{"formula": "CaNiCN", "case": "(100) film, about 9 Å thick (on the ordered crystal's own axes)", "xc": "PBEsol+DMFT", "theoretical VBM–CBM gap [eV]": 0.00}